Relaxed structures from a DFT study of one Zr atom on free-standing monolayer 1T-ZrS2 with one S vacancy in the upper face

They can include metastable forms and reference structures, such as a clean host or a free molecule. Learned potentials proposed many of the starting structures, and made any amorphous part.

A slab (S31Zr17, net moment 2 μB), relaxed in r2SCAN+rVV10:
48
Lattice="14.7135 0 0 -7.3568 12.7423 0 0 0 17" pbc="T T F"
S 5.422 11.627 6.555
S 0.052 2.128 6.865
S 10.87 2.185 6.947
S 7.325 8.323 6.949
S -5.49 11.726 6.865
S 3.83 2.213 6.971
S -1.877 5.297 7.041
S 3.671 8.409 6.978
S -3.709 8.47 7.041
S -0.029 8.479 7.046
S 1.76 11.719 6.978
S 7.341 2.163 7.122
S 1.887 5.293 7.059
S 5.542 5.279 7.123
S 9.177 5.299 7.123
S -1.83 11.733 7.058
Zr 12.834 1.001 8.003
Zr 7.282 10.617 8.003
Zr 2.03 1.174 8.155
Zr 3.718 10.643 8.236
Zr -0.021 4.247 8.427
Zr 1.839 7.462 8.449
Zr -3.69 10.603 8.426
Zr 0.024 10.606 8.448
Zr 9.231 1.05 8.497
Zr 11.024 4.216 8.531
Zr -1.869 7.417 8.505
Zr 9.162 7.442 8.531
Zr 5.523 7.473 8.498
Zr 5.605 1.052 8.576
Zr 3.712 4.331 8.576
Zr 7.368 4.256 8.627
S 3.54 0.033 9.827
S 11.156 0.003 9.843
S 12.947 2.955 9.768
S 1.797 3.051 9.827
S 1.928 9.61 9.847
S 5.58 9.662 9.844
S 9.031 9.738 9.767
S -0.007 6.332 9.893
S -1.878 9.574 9.892
S 5.501 3.177 10.024
S 9.242 3.154 10.011
S 3.644 6.412 9.97
S 7.351 6.428 10.012
S 11.026 6.367 9.956
S 0.017 12.695 9.969
Zr 6.03 11.978 10.445

A slab (S31Zr17, net moment 2 μB), relaxed in r2SCAN+rVV10:
48
Lattice="14.7135 0 0 -7.3568 12.7423 0 0 0 17" pbc="T T F"
S -0.001 2.203 6.558
S 3.808 2.204 6.926
S 10.901 2.204 6.927
S 7.355 8.282 6.944
S -5.548 11.607 6.853
S 5.543 11.606 6.854
S -1.908 5.332 6.954
S 1.904 5.331 6.954
S -3.72 8.435 7.037
S 3.716 8.434 7.037
S -0.002 8.5 7.023
S -1.836 11.69 7.025
S 1.831 11.69 7.025
S 7.354 2.113 7.102
S 5.553 5.273 7.096
S 9.157 5.273 7.097
Zr 1.815 1.093 7.991
Zr 12.896 1.093 7.991
Zr 7.356 10.352 8.131
Zr -0.002 4.163 8.242
Zr -1.813 7.382 8.421
Zr 1.809 7.381 8.42
Zr -3.667 10.598 8.413
Zr 3.663 10.598 8.413
Zr 5.493 1.06 8.517
Zr 9.214 1.06 8.516
Zr 3.639 4.197 8.471
Zr 11.071 4.197 8.473
Zr -0.003 10.622 8.483
Zr 7.354 4.201 8.602
Zr 5.46 7.324 8.552
Zr 9.25 7.324 8.552
S 3.441 0.021 9.753
S 11.268 0.021 9.751
S 1.79 3.052 9.827
S 12.92 3.051 9.827
S -0.002 6.245 9.836
S 5.613 9.625 9.805
S 9.096 9.625 9.806
S -3.628 6.348 9.948
S 3.624 6.348 9.947
S -1.873 9.549 9.874
S 1.868 9.549 9.873
S -0.002 12.72 9.94
S 5.468 3.134 9.989
S 9.241 3.133 9.989
S 7.355 6.358 9.999
Zr -0.001 1.528 10.442

A slab (S31Zr17, net moment 2 μB), relaxed in r2SCAN+rVV10:
48
Lattice="14.7135 0 0 -7.3568 12.7423 0 0 0 17" pbc="T T F"
Zr 7.355 10.519 6.411
S 3.811 2.182 7.453
S 10.898 2.182 7.452
S -1.864 5.313 7.525
S 1.859 5.313 7.524
S 7.355 8.343 7.521
S -0.002 8.493 7.52
S -0.002 2.009 7.61
S 7.355 2.148 7.608
S 5.536 5.326 7.592
S 9.174 5.326 7.592
S -3.71 8.509 7.594
S 3.706 8.508 7.594
S -5.584 11.691 7.573
S -1.868 11.683 7.583
S 1.863 11.683 7.582
S 5.58 11.691 7.572
Zr 2.089 1.268 8.813
Zr 12.62 1.268 8.812
Zr -0.002 4.271 8.946
Zr -1.82 7.418 8.974
Zr 1.817 7.418 8.973
Zr -0.002 10.621 8.967
Zr 5.588 1.061 9.053
Zr 9.122 1.061 9.053
Zr 7.355 4.271 9.098
Zr 3.733 4.36 9.051
Zr 10.976 4.36 9.051
Zr 5.462 7.414 9.133
Zr 9.248 7.414 9.133
Zr -3.614 10.561 9.095
Zr 3.609 10.561 9.094
Zr 7.355 10.312 9.163
S 3.595 0.043 10.395
S 11.114 0.043 10.395
S 1.835 3.137 10.4
S 12.874 3.137 10.4
S -0.002 6.351 10.423
S 5.499 3.185 10.501
S 9.211 3.185 10.501
S -3.62 6.381 10.545
S 3.616 6.381 10.544
S 7.354 6.366 10.519
S -1.812 9.538 10.485
S 1.808 9.538 10.485
S -0.002 12.712 10.52
S -5.446 9.545 10.589
S 5.441 9.545 10.588

A slab (S31Zr17, net moment 2 μB), relaxed in r2SCAN+rVV10:
48
Lattice="14.7135 0 0 -7.3568 12.7423 0 0 0 17" pbc="T T F"
Zr 5.491 9.5 6.484
S 3.845 2.227 7.412
S 10.901 2.18 7.43
S 7.426 8.312 7.356
S 5.549 11.754 7.411
S 3.56 8.417 7.458
S 1.85 11.673 7.539
S 0.002 2.065 7.572
S 7.368 2.133 7.588
S -1.859 5.309 7.58
S 1.846 5.298 7.572
S 5.533 5.309 7.558
S 9.195 5.264 7.576
S -3.674 8.495 7.551
S -0.013 8.474 7.555
S -5.633 11.704 7.616
S -1.845 11.688 7.571
Zr 2.11 1.235 8.681
Zr 12.628 1.181 8.731
Zr 7.296 10.319 8.829
Zr 3.775 10.571 8.946
Zr 5.606 1.039 9.025
Zr 9.16 1.023 9.028
Zr 0.009 4.273 8.991
Zr -1.842 7.446 9.021
Zr 9.143 7.441 9.013
Zr 5.496 7.485 8.964
Zr -3.701 10.594 8.985
Zr 0.043 10.562 8.966
Zr 7.36 4.292 9.098
Zr 10.997 4.345 9.08
Zr 3.722 4.383 9.062
Zr 1.872 7.461 9.052
S 3.598 0.07 10.344
S 11.11 0.04 10.371
S 1.855 3.086 10.358
S 12.858 3.08 10.365
S -1.86 9.577 10.433
S 1.841 9.596 10.448
S 9.155 9.567 10.415
S 5.502 3.17 10.46
S 9.205 3.16 10.468
S -0.009 6.345 10.46
S -3.691 6.396 10.493
S 3.681 6.381 10.516
S 7.336 6.37 10.483
S 5.557 9.588 10.501
S 0.007 12.721 10.469

A slab (S31Zr17, net moment 2 μB), relaxed in r2SCAN+rVV10:
48
Lattice="14.7135 0 0 -7.3568 12.7423 0 0 0 17" pbc="T T F"
Zr 14.711 0.001 6.555
S -0.002 2.299 7.342
S -5.369 11.595 7.344
S 5.364 11.594 7.342
S 3.732 2.157 7.396
S 10.978 2.157 7.397
S 7.355 8.432 7.396
S -1.867 5.343 7.539
S 1.862 5.344 7.539
S -3.665 8.458 7.541
S 3.66 8.458 7.539
S -1.801 11.687 7.541
S 1.796 11.687 7.539
S 7.354 2.131 7.56
S 5.522 5.307 7.558
S 9.188 5.308 7.559
S -0.002 8.496 7.57
Zr 1.943 1.125 8.704
Zr 12.768 1.123 8.704
Zr 7.354 10.497 8.704
Zr -0.002 4.231 8.946
Zr -3.696 10.629 8.95
Zr 3.692 10.629 8.947
Zr 5.53 1.035 8.994
Zr 9.181 1.035 8.993
Zr 7.355 4.248 9.034
Zr 3.659 4.275 8.992
Zr 11.051 4.274 8.993
Zr -1.83 7.44 9.02
Zr 1.825 7.441 9.02
Zr 5.484 7.436 8.992
Zr 9.225 7.436 8.994
Zr -0.002 10.607 9.02
S 3.582 0.057 10.35
S 11.127 0.055 10.349
S 1.839 3.08 10.348
S 12.872 3.079 10.349
S 5.609 9.61 10.348
S 9.098 9.611 10.35
S 7.355 0.016 10.445
S 5.495 3.176 10.422
S 9.214 3.175 10.422
S -0.002 6.335 10.441
S 3.689 6.365 10.444
S 7.354 6.395 10.422
S 11.02 6.365 10.445
S -1.873 9.576 10.441
S 1.869 9.576 10.441

A slab (S31Zr17), relaxed in r2SCAN+rVV10:
48
Lattice="14.7135 0 0 -7.3568 12.7423 0 0 0 17" pbc="T T F"
S 5.056 11.865 6.654
S -0.014 2.159 6.942
S 7.423 8.07 6.958
S 10.797 2.225 7.146
S 3.897 2.212 7.235
S -1.911 5.325 7.179
S 1.971 5.332 7.176
S -3.657 8.499 7.219
S 3.827 8.533 7.237
S 0.034 8.564 7.241
S 1.734 11.768 7.3
S 9.144 5.208 7.356
S 5.552 5.273 7.374
Zr 6.859 10.403 7.391
S -1.819 11.705 7.383
S 7.288 2.116 7.463
S -5.663 11.536 7.457
Zr 12.691 1.184 8.186
Zr 1.905 1.251 8.269
Zr 0.027 4.305 8.469
Zr -1.767 7.408 8.613
Zr 1.892 7.456 8.6
Zr 3.585 10.696 8.588
Zr 5.609 7.372 8.732
Zr 9.278 7.395 8.687
Zr 3.71 4.288 8.834
Zr 11.021 4.269 8.757
Zr -3.574 10.5 8.807
Zr -0.024 10.611 8.79
Zr 5.383 1.018 8.919
Zr 9.072 1.061 8.868
Zr 7.355 4.2 8.918
S 5.984 10.009 9.68
S -1.738 3.032 9.899
Zr -6.43 11.427 9.894
S 11.264 0.056 9.962
S 1.714 3.074 9.977
S 0.067 6.323 10.028
S -3.578 6.356 10.131
S 1.966 9.559 10.118
S -4.055 12.719 10.099
S 3.711 6.454 10.159
S 7.378 6.467 10.234
S -1.773 9.468 10.239
S 5.444 3.197 10.346
S 9.256 3.187 10.291
S -5.304 9.314 10.321
S -0.005 12.699 10.316

A slab (S31Zr17), relaxed in r2SCAN+rVV10:
48
Lattice="14.7135 0 0 -7.3568 12.7423 0 0 0 17" pbc="T T F"
S -5.358 11.19 6.159
S 7.287 8.138 6.469
S -1.735 11.64 6.65
S -3.623 8.146 6.68
S -0.03 8.384 6.887
S 3.509 8.541 6.914
S 7.348 2.068 6.966
S 9.141 5.018 6.964
S 5.426 5.23 6.979
S 1.906 11.69 6.971
S 6.543 12.527 7.128
S 11.124 2.076 7.188
S 3.361 2.297 7.38
S -1.666 5.001 7.392
S 1.563 5.138 7.41
Zr 1.758 0.446 7.627
Zr 7.474 10.208 7.652
Zr -3.652 10.446 7.886
Zr 9.159 7.22 8.111
Zr 5.414 7.393 8.225
Zr -0.128 10.558 8.239
Zr 5.474 0.91 8.279
Zr -1.897 7.359 8.335
Zr 9.055 1.042 8.504
Zr 7.192 4.141 8.487
Zr 1.741 7.45 8.465
Zr 3.423 10.492 8.516
Zr 10.921 4.245 8.613
Zr 3.629 4.627 8.702
Zr 12.673 1.212 8.837
Zr 0.025 4.382 9.327
S 9.097 9.505 9.329
S 0.463 1.696 9.409
S 5.709 9.776 9.358
S -3.944 12.404 9.423
S -1.959 9.541 9.641
S 7.309 6.412 9.687
S 10.88 6.47 9.82
S -0.166 12.622 9.82
Zr 2.961 2.057 9.948
S 5.363 3.036 9.909
S 1.67 9.62 9.897
S 9.03 3.098 9.982
S 3.762 6.834 9.993
S 3.659 12.625 9.988
S -0.101 6.697 10.15
S 12.586 3.283 10.32
S 2.102 4.216 10.841

A slab (S31Zr17, net moment 2 μB), relaxed in r2SCAN+rVV10:
48
Lattice="14.7135 0 0 -7.3568 12.7423 0 0 0 17" pbc="T T F"
S -0.373 2.513 6.159
S 10.665 2.246 6.471
S 1.829 5.426 6.649
S -2.14 5.536 6.68
S -0.137 8.531 6.887
S 1.768 11.517 6.916
S 7.217 2.089 6.98
S 5.439 5.335 6.965
S 8.89 5.412 6.963
S 3.694 8.554 6.972
S 6.738 12.15 7.128
S 7.333 8.6 7.187
S 3.643 1.768 7.38
S -3.884 8.805 7.391
S -2.151 11.532 7.411
Zr 1.238 1.304 7.625
Zr 12.552 1.373 7.654
Zr -0.162 4.362 7.887
Zr 10.807 4.327 8.111
Zr 9.084 0.997 8.228
Zr 1.697 7.357 8.24
Zr 3.498 4.29 8.276
Zr -1.958 7.426 8.334
Zr 7.157 4.163 8.486
Zr 5.403 7.324 8.503
Zr -0.06 10.531 8.466
Zr 3.415 10.466 8.517
Zr 9.112 7.341 8.612
Zr 5.795 0.835 8.703
Zr 7.36 10.373 8.836
S 12.755 3.132 9.33
Zr -3.576 10.579 9.328
S 11.295 0.062 9.361
S 1.387 3.129 9.423
S -5.683 12.3 9.408
S -0.1 6.28 9.641
S 9.181 3.131 9.688
S 11.017 6.193 9.82
S 3.466 6.292 9.819
Zr 3.236 1.542 9.948
S 5.284 3.132 9.909
S 1.784 9.384 9.898
S 7.172 6.276 9.98
S 5.381 9.603 9.987
S 0.415 12.589 9.995
S -1.634 9.312 10.15
S 9.11 9.263 10.319
S -2.681 12.46 10.841

A slab (S31Zr17), relaxed in r2SCAN+rVV10:
48
Lattice="14.7135 0 0 -7.3568 12.7423 0 0 0 17" pbc="T T F"
S 3.366 2.23 6.182
S -0.7 2.709 6.215
S 1.636 5.491 6.697
Zr 1.162 1.271 6.929
S 10.536 2.293 6.89
S 5.572 5.3 6.889
S 3.644 8.577 7
S 6.462 12.216 7.018
S -2.187 5.574 7.067
S 7.439 8.428 7.08
S 9.014 5.37 7.213
S -0.194 8.649 7.293
S 1.713 11.619 7.311
S -3.731 8.715 7.586
S 7.12 1.845 7.666
S -5.178 11.833 7.743
Zr 12.513 1.436 7.924
Zr 3.528 4.325 7.888
S -1.864 11.96 8.002
Zr -0.246 4.356 8.12
Zr 1.75 7.382 8.355
Zr 3.65 1.093 8.452
Zr 5.439 7.362 8.452
Zr 7.468 10.369 8.465
Zr 7.275 4.199 8.61
Zr 10.837 4.341 8.65
Zr 3.498 10.463 8.642
Zr 9.283 1.042 8.76
Zr -1.928 7.407 8.793
Zr 9.155 7.352 8.825
Zr 0.028 10.55 8.928
S 1.573 2.594 9.011
Zr -3.595 10.531 9.432
S 4.95 3.129 9.708
S 12.9 3.11 9.684
S 3.53 6.147 9.688
S 4.091 12.73 9.662
S 5.577 9.594 9.845
Zr 6.118 0.889 9.891
S 0.045 6.182 9.863
S 7.121 6.3 10.078
S 1.959 9.321 10.121
S 9.063 3.201 10.172
S 10.971 6.299 10.262
S 8.974 9.557 10.33
S -1.687 9.371 10.503
S 0.719 12.436 10.66
S -3.397 12.691 10.818

A slab (S31Zr17, net moment 2 μB), relaxed in r2SCAN+rVV10:
48
Lattice="14.7135 0 0 -7.3568 12.7423 0 0 0 17" pbc="T T F"
S 7.317 2.185 6.506
S 9.202 5.349 6.543
S -0.009 8.532 6.537
S -3.698 8.561 6.484
S 3.691 8.551 6.527
S -1.863 11.722 6.515
S 1.854 11.737 6.529
S -5.538 11.789 6.501
S 11.106 2.119 6.637
S 3.634 2.154 6.585
S -1.758 5.331 6.645
S 5.478 5.361 6.565
S 7.313 8.577 6.552
S 5.511 11.825 6.627
S 1.725 5.332 6.655
Zr 9.08 1.137 7.92
Zr 9.176 7.536 7.949
Zr -1.946 7.598 7.938
Zr -0.048 10.703 7.898
Zr 5.472 1.079 7.984
Zr 3.677 4.276 8.015
Zr 7.332 4.311 7.978
Zr 11.005 4.329 8.014
Zr 5.576 7.503 8.033
Zr 1.892 7.558 7.968
Zr 3.683 10.629 7.968
Zr -3.747 10.685 8.038
Zr 7.435 10.738 8.059
Zr 2.054 0.92 8.171
Zr 12.637 0.968 8.267
Zr -0.026 4.629 8.322
S 7.382 0.035 9.421
S -1.801 3.217 9.43
S 1.751 3.159 9.387
S 5.506 3.248 9.448
S 9.172 3.227 9.422
S -3.676 6.434 9.431
S 3.656 6.431 9.426
S 7.355 6.41 9.446
S -1.841 9.63 9.44
S 1.824 9.631 9.406
S 9.193 9.475 9.545
S 5.516 9.622 9.462
S 3.859 0.029 9.642
S -0.061 0.125 9.591
S -0.015 6.629 9.587
S 3.551 12.714 9.568
Zr -5.494 11.69 10.516

A slab (S31Zr17, net moment 2 μB), relaxed in r2SCAN+rVV10:
48
Lattice="14.7135 0 0 -7.3568 12.7423 0 0 0 17" pbc="T T F"
S 0.082 2.054 6.501
S 5.549 5.247 6.506
S -1.794 5.262 6.483
S 1.861 5.271 6.514
S 9.233 5.298 6.542
S 0.026 8.471 6.535
S 3.733 8.483 6.528
S 1.893 11.667 6.525
S 11.083 2.048 6.552
S 3.68 2.074 6.585
S 7.38 2.067 6.564
S -3.621 8.558 6.644
S 7.386 8.564 6.637
S 5.638 11.606 6.627
S -1.879 11.573 6.653
Zr 11.113 4.182 7.949
Zr -1.752 7.261 7.936
Zr 5.523 7.299 7.919
Zr 1.887 7.353 7.897
Zr 5.54 1.051 8.013
Zr 9.284 1.081 8.032
Zr 0.021 4.158 8.037
Zr 3.668 4.202 7.984
Zr 7.398 4.197 7.977
Zr 9.249 7.37 8.012
Zr 0.132 10.605 7.964
Zr 3.687 10.62 7.967
Zr 13.014 1.072 8.059
Zr 1.821 1.322 8.172
Zr -3.363 10.409 8.32
Zr 7.154 10.465 8.268
S 5.565 3.148 9.447
S 9.226 3.168 9.445
S -3.625 6.346 9.429
S 0.06 6.337 9.439
S 7.379 6.333 9.421
S 3.719 6.379 9.42
S 1.893 9.511 9.404
S -5.472 9.578 9.429
S -3.747 12.682 9.386
S 0.039 12.695 9.424
S 12.801 3.227 9.544
S 3.732 12.711 9.461
S 1.952 3.332 9.642
S -1.625 9.418 9.584
S 5.427 9.464 9.568
S -7.281 12.631 9.592
Zr 0.018 2.143 10.517

A slab (S31Zr17, net moment 2 μB), relaxed in r2SCAN+rVV10:
48
Lattice="14.7135 0 0 -7.3568 12.7423 0 0 0 17" pbc="T T F"
S -0.1 2.452 6.16
S 4.428 2.427 6.629
S -1.938 5.474 6.77
S 2.129 5.501 6.812
S 0.016 8.6 7.045
S 7.568 2.332 7.147
S 9.201 5.448 7.213
S 10.931 1.943 7.288
S 5.801 5.449 7.259
S -3.802 8.642 7.318
S -2.105 11.749 7.299
S 7.346 8.511 7.428
S 1.955 11.567 7.441
S 3.848 8.695 7.455
S -5.942 11.818 7.563
Zr 0.123 4.402 7.806
Zr 3.043 0.899 7.901
Zr -0.05 1.253 8.159
Zr 3.858 4.204 8.279
Zr 11.115 4.276 8.28
Zr -1.75 7.468 8.408
Zr 1.872 7.479 8.44
S 5.544 12.16 8.402
Zr 5.873 1.152 8.675
Zr -0.07 10.682 8.662
Zr 8.861 0.935 8.776
Zr 7.487 4.161 8.812
Zr 5.477 7.325 8.917
Zr 9.277 7.325 8.855
Zr 7.301 10.317 8.97
Zr -3.642 10.551 8.966
S 1.84 2.756 9.114
Zr 3.516 10.623 9.229
Zr 11.683 1.325 9.521
S -1.354 3.133 9.545
S 0.043 6.198 9.675
S 5.485 3.281 10.043
S -3.489 6.204 9.965
S 3.547 6.197 9.982
S 3.758 0.11 10.091
S 9.57 3.118 10.076
S -1.848 9.368 10.124
S 1.609 9.361 10.19
S 7.455 6.344 10.279
S -0.178 12.508 10.325
S 9.163 9.546 10.386
S 5.492 9.415 10.454
S 3.011 12.477 10.84
